Computed values

ferroelectric NaNO2(010) slab, 11.0 Å thick film
functional: DFT-PBE
IP: 6.30 eV